Calculated properties

Crystal & Case & Method & Remark & Result \\
\hline
protonolysis reaction IrF$_6$(g) + PH$_3$(g) → Ir(PH$_2$)F$_5$(g) + HF(g) & - & ωB97M-V//ωB97X-D3(BJ) & this method missed its lab check on transition metals' reaction enthalpies; spin-contaminated; a ground state's spin is unsure; a species has a lower, rearranged form; strong spin-orbit coupling is left out & reaction enthalpy at 298 K -90.3 kJ/mol; Gibbs energy of reaction at 100 °C and 1 bar -100.2 kJ/mol; Gibbs energy of reaction at 200 °C and 1 bar -102.8 kJ/mol; Gibbs energy of reaction at 300 °C and 1 bar -105.5 kJ/mol; Gibbs energy of reaction at 400 °C and 1 bar -108.3 kJ/mol \\
abstraction Ga(C$_2$H$_5$)$_3$(g) + CF$_3$(g) → Ga(C$_2$H$_4$)(C$_2$H$_5$)$_2$(g) + CHF$_3$(g) & - & PW6B95-D3(BJ)//ωB97X-D3(BJ) & - & reaction enthalpy at 298 K -73.6 kJ/mol \\
protonolysis reaction SiH$_3$N(CH$_3$)$_2$(g) + PH$_3$(g) → PH$_2$SiH$_3$(g) + HN(CH$_3$)$_2$(g) & - & PW6B95-D3(BJ)//ωB97X-D3(BJ) & - & reaction enthalpy at 298 K 28.5 kJ/mol \\
gas-phase protolysis Pt(CH3)2(cod) + HBr → Pt(CH3)(cod)Br + CH4 & cod: 1,5-cyclooctadiene & r²SCAN-D4//ωB97X-D3(BJ) & the same calculation in ωB97M-V missed its lab check on transition metals' reaction enthalpies & reaction enthalpy at 298 K -143.7 kJ/mol \\
gas-phase reaction Zn(C2H5)2 → Zn(CH3CH) + C2H6 & - & r²SCAN+rVV10//PBE0-D3(BJ) & not checked against measurements & reaction enthalpy at 298 K 232.1 kJ/mol \\
gas-phase oxidative addition NbHCp2 + H2 → NbH3Cp2 & - & r²SCAN-D4//ωB97X-D3(BJ) & the same calculation in ωB97M-V missed its lab check on transition metals' reaction enthalpies & reaction enthalpy at 298 K -90.3 kJ/mol \\
ligand redistribution Nb(CH$_3$O)$_5$(g) + Zn(C$_2$H$_5$)$_2$(g) → Nb(C$_2$H$_5$)(CH$_3$O)$_4$(g) + Zn(C$_2$H$_5$)(CH$_3$O)(g) & - & r²SCAN-D4//ωB97X-D3(BJ) & not checked against measurements & reaction enthalpy at 298 K 69.6 kJ/mol \\
the gas-phase protolysis SiHCl2OCH3 + CH3OH → SiCl2(OCH3)2 + H2 & - & r²SCAN-D4//ωB97X-D3(BJ) & - & reaction enthalpy at 298 K -111.9 kJ/mol \\
gas-phase oxygen transfer Pt(acac)2 + N2O → PtO(acac)2 + N2 & acac: acetylacetonate & ωB97M-V//ωB97X-D3(BJ) & this method missed its lab check on transition metals' reaction enthalpies & reaction enthalpy at 298 K 75.8 kJ/mol; Gibbs energy of reaction at 100 °C and 1 bar 73.3 kJ/mol; Gibbs energy of reaction at 200 °C and 1 bar 72.7 kJ/mol; Gibbs energy of reaction at 300 °C and 1 bar 72.0 kJ/mol; Gibbs energy of reaction at 400 °C and 1 bar 71.3 kJ/mol \\
gas-phase protolysis Rh(EtCp)(chd) + HCl → Rh(chd)Cl + EtCpH & EtCpH: 1-ethylcyclopentadiene, chd: 1,3-cyclohexadiene & PW6B95-D3(BJ)//ωB97X-D3(BJ) & the same calculation in ωB97M-V missed its lab check on transition metals' reaction enthalpies & reaction enthalpy at 298 K 88.9 kJ/mol \\
the gas-phase protolysis RhHCl2 + H2 → RhH2Cl + HCl & - & CCSD(T)//ωB97X-D3(BJ) & the same calculation in ωB97M-V missed its lab check on transition metals' reaction enthalpies; a large T1 diagnostic & reaction enthalpy at 298 K 9.0 kJ/mol \\
protonolysis reaction Zn(C$_2$H$_5$)(OH)(g) + H$_2$O(g) → Zn(OH)$_2$(g) + C$_2$H$_6$(g) & - & ωB97M-V//ωB97X-D3(BJ) & - & reaction enthalpy at 298 K -50.7 kJ/mol; Gibbs energy of reaction at 100 °C and 1 bar -46.8 kJ/mol; Gibbs energy of reaction at 200 °C and 1 bar -46.0 kJ/mol; Gibbs energy of reaction at 300 °C and 1 bar -45.2 kJ/mol; Gibbs energy of reaction at 400 °C and 1 bar -44.4 kJ/mol \\
the gas-phase ligand exchange NiH(tmeda)Cl + SiH4 → NiH2(tmeda) + SiH3Cl & tmeda: tetramethylethylenediamine & PW6B95-D3(BJ)//ωB97X-D3(BJ) & not checked against measurements; a ground state's spin is unsure & reaction enthalpy at 298 K 63.2 kJ/mol \\
insertion channel of the gas-phase SiHCl + MoO$_2$Cl$_2$ reaction leading to MoO$_2$(SiHCl$_2$)Cl & - & r²SCAN-D4//ωB97X-D3(BJ) & the same calculation in ωB97M-V missed its lab check on transition metals' reaction enthalpies; a species has a lower, rearranged form & reaction enthalpy at 298 K -173.5 kJ/mol \\
oxidative addition reaction Rh(CH$_2$CHCH$_2$)(CO)$_2$ + H$_2$S → RhH(CH$_2$CHCH$_2$)(SH)(CO)$_2$ in the gas phase & - & PW6B95-D3(BJ)//ωB97X-D3(BJ) & the same calculation in ωB97M-V missed its lab check on transition metals' reaction enthalpies; a species has a lower, rearranged form; the path may end in a higher isomer of the product & reaction enthalpy at 298 K 22.1 kJ/mol \\
gas-phase abstraction Hf(N(CH3)2)3Cp + CH3 → Hf(CH3NCH2)(N(CH3)2)2Cp + CH4 & - & ωB97M-V//ωB97X-D3(BJ) & this method missed its lab check on transition metals' reaction enthalpies & reaction enthalpy at 298 K -72.5 kJ/mol; Gibbs energy of reaction at 100 °C and 1 bar -67.1 kJ/mol; Gibbs energy of reaction at 200 °C and 1 bar -66.1 kJ/mol; Gibbs energy of reaction at 300 °C and 1 bar -65.0 kJ/mol; Gibbs energy of reaction at 400 °C and 1 bar -63.9 kJ/mol \\
the gas-phase protolysis Al(CH3CH(CH3)O)(CH3)2 + CH3SH → Al(CH3S)(CH3)2 + CH3CH(CH3)OH & - & r²SCAN-D4//ωB97X-D3(BJ) & - & reaction enthalpy at 298 K 32.7 kJ/mol \\
the gas-phase ligand exchange ScH2Br + AlH3 → ScH3 + AlH2Br & - & PBE0-D3(BJ)//ωB97X-D3(BJ) & not checked against measurements & reaction enthalpy at 298 K 70.8 kJ/mol \\
abstraction ReF$_6$(g) + CH$_3$(g) → ReF$_5$(g) + CH$_3$F(g) & - & r²SCAN-D4//ωB97X-D3(BJ) & the same calculation in ωB97M-V missed its lab check on transition metals' reaction enthalpies; strong spin-orbit coupling is left out & reaction enthalpy at 298 K -27.5 kJ/mol \\
insertion channel of the gas-phase SiHCl + MoCl$_4$ reaction leading to Mo(SiHCl$_2$)Cl$_3$ & - & CCSD(T)//ωB97X-D3(BJ) & the same calculation in ωB97M-V missed its lab check on transition metals' reaction enthalpies & reaction enthalpy at 298 K -209.9 kJ/mol \\
gas-phase ligand exchange SiH(CH3)3 + Si(CH3)3(N(CH3)2) → SiH(CH3)2(N(CH3)2) + Si(CH3)4 & - & r²SCAN-D4//ωB97X-D3(BJ) & not checked against measurements & reaction enthalpy at 298 K 0.8 kJ/mol \\
gas-phase reaction of Ti(N(CH$_3$)$_2$)4 with H$_2$O$_2$ to form Ti(N(CH$_3$)$_2$)3(OOH) and HN(CH$_3$)$_2$ & - & ωB97M-V//ωB97X-D3(BJ) & this method missed its lab check on transition metals' reaction enthalpies & reaction enthalpy at 298 K -70.8 kJ/mol; Gibbs energy of reaction at 100 °C and 1 bar -72.9 kJ/mol; Gibbs energy of reaction at 200 °C and 1 bar -74.0 kJ/mol; Gibbs energy of reaction at 300 °C and 1 bar -75.1 kJ/mol; Gibbs energy of reaction at 400 °C and 1 bar -76.3 kJ/mol \\
the gas-phase oxidative addition IrH(PF3)3 + N2H4 → IrH(NH2)2(PF3)3 & - & r²SCAN-D4//ωB97X-D3(BJ) & the same calculation in ωB97M-V missed its lab check on transition metals' reaction enthalpies; a species has a lower, rearranged form; strong spin-orbit coupling is left out; a species is a high-lying triplet, not what would really form & reaction enthalpy at 298 K 70.3 kJ/mol \\
protonolysis reaction TaCl$_5$(g) + PH$_3$(g) → Ta(PH$_2$)Cl$_4$(g) + HCl(g) & - & ωB97M-V//ωB97X-D3(BJ) & this method missed its lab check on transition metals' reaction enthalpies & reaction enthalpy at 298 K 84.3 kJ/mol; Gibbs energy of reaction at 100 °C and 1 bar 82.0 kJ/mol; Gibbs energy of reaction at 200 °C and 1 bar 81.1 kJ/mol; Gibbs energy of reaction at 300 °C and 1 bar 79.9 kJ/mol; Gibbs energy of reaction at 400 °C and 1 bar 78.6 kJ/mol \\
gas-phase protolysis NiCp(NO) + HI → NiI(NO) + CpH & - & ωB97M-V//ωB97X-D3(BJ) & this method missed its lab check on transition metals' reaction enthalpies; spin-contaminated & reaction enthalpy at 298 K 22.0 kJ/mol; Gibbs energy of reaction at 100 °C and 1 bar 9.0 kJ/mol; Gibbs energy of reaction at 200 °C and 1 bar 5.8 kJ/mol; Gibbs energy of reaction at 300 °C and 1 bar 2.7 kJ/mol; Gibbs energy of reaction at 400 °C and 1 bar -0.2 kJ/mol \\
the gas-phase ligand exchange WOF4 + SiH3N(CH3)2 → WO(N(CH3)2)F3 + SiH3F & - & CCSD(T)//ωB97X-D3(BJ) & not checked against measurements & reaction enthalpy at 298 K -65.2 kJ/mol \\
protonolysis reaction BBr$_2$I(g) + HI(g) → BBrI$_2$(g) + HBr(g) & - & r²SCAN-D4//ωB97X-D3(BJ) & - & reaction enthalpy at 298 K 15.2 kJ/mol \\
the gas-phase ligand exchange WH2Cp2 + TiCl4 → WHCp2Cl + TiHCl3 & - & ωB97M-V//ωB97X-D3(BJ) & not checked against measurements & reaction enthalpy at 298 K 94.2 kJ/mol; Gibbs energy of reaction at 100 °C and 1 bar 87.5 kJ/mol; Gibbs energy of reaction at 200 °C and 1 bar 85.8 kJ/mol; Gibbs energy of reaction at 300 °C and 1 bar 84.0 kJ/mol; Gibbs energy of reaction at 400 °C and 1 bar 82.2 kJ/mol \\
gas-phase protolysis Rh(Me-amd)(CO)$_2$ + PH$_3$ → Rh(PH$_2$)(CO)$_2$ + HMe-amd & HMe-amd: N,N'-dimethylacetamidine, Me-amd: N,N'-dimethylacetamidinate & PBE0-D3(BJ)//ωB97X-D3(BJ) & the same calculation in ωB97M-V missed its lab check on transition metals' reaction enthalpies & reaction enthalpy at 298 K 79.0 kJ/mol \\
ReF$_6$ + SiH$_3$N(CH$_3$)$_2$ → Re(N(CH$_3$)$_2$)F$_5$ + SiH$_3$F (ligand exchange, gas phase) & - & ωB97M-V//ωB97X-D3(BJ) & not checked against measurements; strong spin-orbit coupling is left out & reaction enthalpy at 298 K -155.5 kJ/mol; Gibbs energy of reaction at 100 °C and 1 bar -153.7 kJ/mol; Gibbs energy of reaction at 200 °C and 1 bar -152.4 kJ/mol; Gibbs energy of reaction at 300 °C and 1 bar -150.9 kJ/mol; Gibbs energy of reaction at 400 °C and 1 bar -149.3 kJ/mol \\
protonolysis reaction TaF$_4$I(g) + HI(g) → TaF$_3$I$_2$(g) + HF(g) & - & PW6B95-D3(BJ)//ωB97X-D3(BJ) & the same calculation in ωB97M-V missed its lab check on transition metals' reaction enthalpies & reaction enthalpy at 298 K 40.7 kJ/mol \\
protonolysis reaction WCl$_5$I(g) + HI(g) → WCl$_4$I$_2$(g) + HCl(g) & - & PW6B95-D3(BJ)//ωB97X-D3(BJ) & the same calculation in ωB97M-V missed its lab check on transition metals' reaction enthalpies & reaction enthalpy at 298 K 0.7 kJ/mol \\